First-principles data

compound, symmetry, method, result
Li3 Nb1 S4, "P-43m, #215", r2SCAN+rVV10, magnetization M 0.0 μB/atom
Sb2 Sn2 Te5, "P3m1, #156", rev-vdW-DF2, ρ 6.30 g cm⁻³; density of states at the Fermi level 0.03 per eV per atom